Crystal & Space group & System & experiment & Functional & Remark & Result \\
\hline
Sr2CrNbO6 & C2/m & spin-restricted & - & LDA+U & doubtful: it includes the strain energy of another functional's geometry & total energy with respect to the ferromagnetically initialized calculation 2861 meV per Cr atom \\
Ag4Tl4S6TeSe & P1 & - & - & r²SCAN & - & formation energy from the elements -0.21 eV atom⁻¹ \\
In3BP3As & Amm2 & - & - & PET-OMat-S (machine-learned potential) & - & volume per atom 23.0 Å^3/atom \\
Pb2Sn2SeS3 & Cmmm & - & - & HSE06 & - & formation energy from the elements -0.46 eV atom⁻¹ \\
BiGa3N4 & Pmm2 & - & - & PBEsol & without LO-TO splitting & top zone-centre optical mode 650 1/cm \\
Co7Ru & I4/mmm & - & - & PBEsol & doubtful: it relaxed to a cell whose proportions differ from the given one's by over 8% & density of states within about 0.2 eV of the Fermi energy 1.365 states/eV per atom; spin polarization P close to the Fermi level -51.98 %; largest on-site spin moment 1.767 μ_B \\
RuPt2AgCu4 & R-3m & - & - & PET-OMat-S (machine-learned potential) & - & volume per atom 13.8 Å^3/atom \\
HfSnPt2S8 & P2/m & on the lattice of TiSnPt2S8 & - & rVV10 & - & bulk modulus B0 57 GPa \\
RuCoNiSi6 & Imm2 & - & - & MACE-MPA-0 (machine-learned potential) & - & bulk modulus B0 170 GPa \\
RhPt8 & I4/mmm & - & - & HSE06 & - & formation energy from the elements 0.00 eV atom⁻¹ \\
Co3N & P6322 & spins alternating (0001) planes & - & LAK & - & calculated electronic band gap 0.00 eV \\
Cs2CuAuC4 & P4/mmm & - & - & BEEF-vdW & - & wavenumber of the lowest-lying optical phonon at the Brillouin zone centre (negative if imaginary) 30.65 1/cm \\
W2GaC & R-3m & - & - & HSE06 & doubtful: the cell is unstable against strain in DFT & second-order elastic constant C11 167.2 GPa; second-order elastic constant C12 230.1 GPa; second-order elastic constant C13 202.3 GPa; second-order elastic constant C33 406.6 GPa; second-order elastic constant C44 -187.3 GPa \\
α-UH2O4 & - & biaxial ε∥ = +3%, (100) plane & - & r²SCAN+D3(BJ) & without LO-TO splitting & top zone-centre optical mode 3571 1/cm \\
Ca2VO4 & I4/mmm & - & - & PBEsol & - & volume per atom 11.7 Å^3/atom \\
UCo4Sn & F-43m & - & - & optB88-vdW & - & formation energy from the elements -0.14 eV atom⁻¹ \\
Sn4SSe2Te & P4/mmm & on the lattice of Ge4SSe2Te & - & r²SCAN & - & ⟨dNN⟩ 2.776 angstrom; mean distance between the tin site and the 6 closest atoms 2.836 angstrom \\
Mg4La2PtCd & Amm2 & - & - & HSE06 & - & volume per atom 25.2 Å^3/atom \\
HfZr2CrN4 & C2 & - & - & PBEsol+DMFT & - & maximum long-time d-shell magnetic moment in the paramagnetic phase 2.589 μ_B; largest instantaneous d-shell magnetic moment 2.939 μ_B \\
ZrRuFePb & F-43m & - & - & vdW-DF-C09 & without LO-TO splitting & top zone-centre optical mode 208 1/cm \\
C7H4BrNO & P21 & at 1 GPa & - & GW (G0W0@PBEsol) & - & calculated electronic band gap 4.75 eV \\
Eu2Zn7Al & P-4m2 & ε_[110] = +2%, uniaxial & - & PBEsol & - & volume per atom 18.7 Å^3/atom \\
zinc blende HgTe & - & - & formation enthalpy -33.9 kJ/mol (298 K) & PET-MAD-S 1.6 (machine-learned potential) & - & formation energy from the elements -0.21 eV atom⁻¹ \\
PbFCl-type CaFCl & - & biaxial ε∥ = +1.2%, (001) plane & - & PBEsol & - & energy difference ΔE with respect to the unstrained lattice 1.172 meV per atom; average of the two in-plane principal stresses (tension taken as positive) 0.939 GPa \\
NbCo3Si4 & R3 & - & - & r²SCAN & - & formation energy from the elements -0.24 eV atom⁻¹ \\
MoGa2 & P6_222 & - & - & PET-OMAD-S (machine-learned potential) & without LO-TO splitting & top zone-centre optical mode 306 1/cm \\
Ca2In & Pnma & - & - & PBEsol+D3(BJ) & doubtful: it includes the strain energy of another functional's geometry & formation energy from the elements -0.40 eV atom⁻¹ \\
Sc4N & Cmce & - & - & r²SCAN & - & calculated electronic band gap 0.00 eV \\
SrYAgSe3 & Cmcm & biaxial ε∥ = +1%, (100) plane & - & HSE06 & - & calculated smallest direct gap 2.435 eV \\
Zr2TiC2 & P4/mbm & - & - & PET-OMAD-S (machine-learned potential) & - & volume per atom 12.7 Å^3/atom \\
β-O & R-3m & +2% biaxial strain in the (0001) plane, other dimensions held & - & LDA & - & magnetic moment per atom 1.00 Bohr magnetons per atom \\
RbFeF6 & R-3m & - & - & HSE06 & - & calculated electronic band gap 3.63 eV \\